Simulation summary

Q: What does PBEsol+SOC give for GaInLa4N2 (P-6m2, hexagonal)?
A: The N(E) within ~0.2 eV of EF is 1.077 states/eV per atom.

Task: estimate the r²SCAN result for AuBiLaSb (Pmm2, orthorhombic) (-3% [001] uniaxial strain).
Answer: N(E) within ~0.2 eV of EF 0.355 states/eV per atom, energy difference ΔE with respect to the unstrained lattice 2.673 meV atom⁻¹ and uniaxial tensile stress (negative in compression) -1.128 GPa

Task: estimate the rVV10 result for TiFe2Ga (P4/mmm).
Answer: N(E) within ~0.2 eV of EF 0.930 states/eV per atom, average Fermi velocity 2.091 10⁵ m/s, DOS spin polarization near EF -64.14 %, arithmetic mean of the Voigt and Reuss shear moduli 88.56 GPa, Young's modulus (Voigt–Reuss–Hill average) 228.4 GPa and elastic stiffness c11 302.5 GPa

Task: estimate the HSE06 result for Nb3Al2Mo4 (P-3m1) (-4.5% uniaxial strain along [1-100], other dimensions held) (remark: doubtful: the k-mesh, or the interpolation on it, may be too coarse).
Answer: N(E) within ~0.2 eV of EF 0.412 states/eV per atom

Q: What does r2SCAN+SOC give for Co3CuTaTi (R3m, rhombohedral) (+0.8% [0001] uniaxial strain)?
A: The N(E) within ~0.2 eV of EF is 1.179 states/eV per atom, the energy difference ΔE with respect to the unstrained lattice is 0.855 meV atom⁻¹ and the uniaxial tensile stress (negative in compression) is 2.509 GPa.

Q: What does rSCAN give for ZrNbVN3 (Imm2) (-2.4% biaxial strain in the (001) plane)?
A: The N(E) within ~0.2 eV of EF is 0.396 states/eV per atom, the DOS spin polarization near EF is 19.33 % and the max. atomic spin moment ms is 1.637 μ_B.

Task: estimate the optB88-vdW result for Co2Pb5 (R-3m, rhombohedral).
Answer: N(E) within ~0.2 eV of EF 0.682 states/eV per atom

Q: What does HSE06 give for CGe4Si4Sn (I-4m2, tetragonal)?
A: The N(E) within ~0.2 eV of EF is 0.066 states/eV per atom.

Task: estimate the HSE06 result for AlGaZn2 (C2/m, monoclinic) (+2.4% equibiaxial strain in (001)) (remark: doubtful: the k-mesh, or the interpolation on it, may be too coarse).
Answer: N(E) within ~0.2 eV of EF 0.273 states/eV per atom and average Fermi velocity 13.76 10⁵ m/s

Q: What does LDA give for CuZnGa2 (Cmcm) (-3% biaxial strain in the (010) plane)?
A: The N(E) within ~0.2 eV of EF is 0.264 states/eV per atom.

Q: What does r2SCAN+rVV10 give for CoGe (P6_3/mmc, hexagonal) (P63/mmc before relaxation)?
A: The N(E) within ~0.2 eV of EF is 0.529 states/eV per atom, the average Fermi velocity is 5.197 10⁵ m/s and the energy relative to the C2/m phase is 59.10 meV atom⁻¹.

Task: estimate the OFR2 result for MoW8 (I4/mmm, tetragonal).
Answer: N(E) within ~0.2 eV of EF 0.459 states/eV per atom